Calculated properties

HSE06 hybrid DFT gives a (110)-oriented surface of Lu2O7Zr2 (C2/m) (10.9 Å thick layer) an average nearest-neighbor distance of 1.999 Å, an extent of the slab's atomic coordinates along the surface normal of 9.995 Å and a minimum interatomic distance of 1.928 Å.
r2SCAN meta-GGA predicts that a (110)-oriented surface of CuY3 (P4/mmm) (4.9 Å thick layer) has an average nearest-neighbor distance of 2.862 Å, an extent of the slab's atomic coordinates along the surface normal of 2.432 Å and a minimum interatomic distance of 2.738 Å.
GGA-PBEsol gives a (001)-oriented surface of scheelite cerium niobate (5.6 Å thick layer) an average nearest-neighbor distance of 1.934 Å, an extent of the slab's atomic coordinates along the surface normal of 4.570 Å and a minimum interatomic distance of 1.828 Å.
GGA-PBEsol gives a (0001) film of Pt3Zn2 (about 11 Å thick ({111} on the underlying cubic axes), with Ni for the outermost Pt) an average nearest-neighbor distance of 2.457 Å, a distance between the outermost atomic planes of 7.771 Å and a minimum distance d_min from a substitution site to any atom in the rest of the slab of 2.409 Å.
r2SCAN meta-GGA predicts that a (11-20)-oriented surface of AuCuPt2 (P63/mmc) (5.5 Å thick layer) has an average nearest-neighbor distance of 2.598 Å, an extent of the slab's atomic coordinates along the surface normal of 4.272 Å and a minimum interatomic distance of 2.548 Å.
GGA-PBEsol predicts that MgHgPb2S2Se2 (P2/m) (remark: doubtful) has an average nearest-neighbor distance of 2.753 Å.
GGA-PBEsol predicts that a (10-10)-oriented surface of B6CrV2 (P6/mmm) (4.4 Å thick layer) has an average nearest-neighbor distance of 1.871 Å, an extent of the slab's atomic coordinates along the surface normal of 3.011 Å and a minimum interatomic distance of 1.677 Å.
GGA-PBEsol gives the (11-20) surface of RbErO2 (R-3m) (5.2 Å film) an average nearest-neighbor distance of 2.347 Å, an extent of the slab's atomic coordinates along the surface normal of 4.038 Å and a minimum interatomic distance of 2.122 Å.
r2SCAN meta-GGA gives a (100)-oriented surface of MoV6 (C2/m) (4.4 Å thick layer) an average nearest-neighbor distance of 2.286 Å, an extent of the slab's atomic coordinates along the surface normal of 3.300 Å and a minimum interatomic distance of 2.229 Å.
HSE06 hybrid DFT predicts that a (110)-oriented surface of potassium hexabromoosmate(IV) (C2/m) (11.7 Å thick layer) has an average nearest-neighbor distance of 2.683 Å, an extent of the slab's atomic coordinates along the surface normal of 9.051 Å and a minimum interatomic distance of 2.454 Å.
r2SCAN meta-GGA gives a (101)-oriented surface of Mo3Nb2Ti (P4/mmm) (12.0 Å thick layer) an average nearest-neighbor distance of 2.667 Å, an extent of the slab's atomic coordinates along the surface normal of 10.72 Å and a minimum interatomic distance of 2.562 Å.
r2SCAN meta-GGA predicts that the (10-10) surface of CuSe2 (P63/mmc) (9.8 Å film) has an average nearest-neighbor distance of 2.401 Å, an extent of the slab's atomic coordinates along the surface normal of 8.758 Å and a minimum interatomic distance of 2.348 Å.
r2SCAN meta-GGA gives a (100)-oriented surface of InS2Se2Ta2 (Imm2) (6.8 Å thick layer) an average nearest-neighbor distance of 2.501 Å, an extent of the slab's atomic coordinates along the surface normal of 5.503 Å and a minimum interatomic distance of 2.327 Å.
GGA-PBEsol predicts that the (10-10) surface of Cr3Fe3GeAs2 (P-62m) (5.1 Å film) (remark: doubtful) has an average nearest-neighbor distance of 2.348 Å, an extent of the slab's atomic coordinates along the surface normal of 3.892 Å and a minimum interatomic distance of 2.282 Å.
r2SCAN meta-GGA predicts that a (10-10)-oriented surface of MgSb2Zr (P-3m1) (14.1 Å thick layer) has an average nearest-neighbor distance of 2.895 Å, an extent of the slab's atomic coordinates along the surface normal of 13.19 Å and a minimum interatomic distance of 2.814 Å.
r2SCAN meta-GGA predicts that a (11-20)-oriented surface of AlRu4Ta2Ti (R-3m) (10.9 Å thick layer) has an average nearest-neighbor distance of 2.596 Å, an extent of the slab's atomic coordinates along the surface normal of 8.962 Å and a minimum interatomic distance of 2.494 Å.
GGA-PBEsol gives the (001) surface of FeB4 (Pnnm) (6.0 Å film) an average nearest-neighbor distance of 1.725 Å, an extent of the slab's atomic coordinates along the surface normal of 4.271 Å and a minimum interatomic distance of 1.632 Å.
GGA-PBEsol predicts that a (001) film of Ni2PtF8 (about 8 Å thick (on the ordered crystal's own axes), with Cl for the outermost F) has an average nearest-neighbor distance of 2.039 Å, a distance between the outermost atomic planes of 9.239 Å and a minimum distance d_min from a substitution site to any atom in the rest of the slab of 2.207 Å.
r2SCAN meta-GGA gives a (100)-oriented surface of HfNb2Sn2Zr (I4mm) (8.0 Å thick layer) an average nearest-neighbor distance of 2.869 Å, an extent of the slab's atomic coordinates along the surface normal of 6.881 Å and a minimum interatomic distance of 2.739 Å.
GGA-PBEsol gives a (010)-oriented surface of AgBa2In2 (C2/m) (7.8 Å thick layer) an average nearest-neighbor distance of 2.974 Å, an extent of the slab's atomic coordinates along the surface normal of 7.600 Å and a minimum interatomic distance of 2.748 Å.
r2SCAN meta-GGA predicts that a (001)-oriented surface of Au2HfPd (Pmmn) (5.0 Å thick layer) has an average nearest-neighbor distance of 2.765 Å, an extent of the slab's atomic coordinates along the surface normal of 3.204 Å and a minimum interatomic distance of 2.736 Å.
GGA-PBEsol gives a (001)-oriented surface of AgCsS3Te (P21/c) (4.1 Å thick layer) an average nearest-neighbor distance of 2.485 Å, an extent of the slab's atomic coordinates along the surface normal of 5.451 Å and a minimum interatomic distance of 2.130 Å.
HSE06 hybrid DFT predicts that a (110)-oriented surface of magnesium metasilicate post-perovskite (5.2 Å thick layer) has an average nearest-neighbor distance of 1.750 Å, an extent of the slab's atomic coordinates along the surface normal of 4.282 Å and a minimum interatomic distance of 1.644 Å.
r2SCAN meta-GGA gives a (10-11)-oriented surface of Ge6MgNi6 (P6/mmm) (3.8 Å thick layer) an average nearest-neighbor distance of 2.317 Å, an extent of the slab's atomic coordinates along the surface normal of 4.376 Å and a minimum interatomic distance of 2.236 Å.
r2SCAN meta-GGA gives a (110)-oriented surface of InNi2Zr2 (Cmmm) (3.8 Å thick layer) an average nearest-neighbor distance of 2.538 Å, an extent of the slab's atomic coordinates along the surface normal of 2.100 Å and a minimum interatomic distance of 2.506 Å.
HSE06 hybrid DFT predicts that a (11-20)-oriented surface of Be2MgP2 (P-3m1) (12.7 Å thick layer) has an average nearest-neighbor distance of 2.252 Å, an extent of the slab's atomic coordinates along the surface normal of 11.10 Å and a minimum interatomic distance of 2.107 Å.
GGA-PBEsol gives a (100)-oriented surface of AgIn5Sb (I4mm) (6.6 Å thick layer) (remark: doubtful: the cells may differ in a second way, such as a distortion that only some of them made, so their differences needn't come from the stated change) an average nearest-neighbor distance of 2.935 Å, an extent of the slab's atomic coordinates along the surface normal of 6.841 Å and a minimum interatomic distance of 2.774 Å.
HSE06 hybrid DFT predicts that the (010) surface of MgAg2SiSSe3 (Cm) (4.1 Å film) has an average nearest-neighbor distance of 2.345 Å, an extent of the slab's atomic coordinates along the surface normal of 3.706 Å and a minimum interatomic distance of 2.159 Å.
GGA-PBEsol gives a (100) slab of Al3MoTi2 (film thickness ~8 Å, plane indexed on the ordered lattice, Si replacing the outermost Al atoms) an average nearest-neighbor distance of 2.587 Å, a distance between the outermost atomic planes of 6.087 Å and a minimum distance d_min from a substitution site to any atom in the rest of the slab of 2.591 Å.
HSE06 hybrid DFT predicts that a (100)-oriented surface of AuBr6Cs2Cu (I4/mmm) (11.3 Å thick layer) has an average nearest-neighbor distance of 2.674 Å, an extent of the slab's atomic coordinates along the surface normal of 11.30 Å and a minimum interatomic distance of 2.261 Å.
HSE06 hybrid DFT gives a (010)-oriented surface of KNaPdS2 (Cmc21) (11.0 Å thick layer) an average nearest-neighbor distance of 2.564 Å, an extent of the slab's atomic coordinates along the surface normal of 9.985 Å and a minimum interatomic distance of 2.349 Å.
r2SCAN+D3(BJ) predicts that a 2D sheet of S3Sb4Te3 (P2/m) (N = 2 layers) has an average nearest-neighbor distance of 2.735 Å, a distance between the outermost atomic planes of 17.92 Å and an avg. interlayer spacing of 10.28 Å.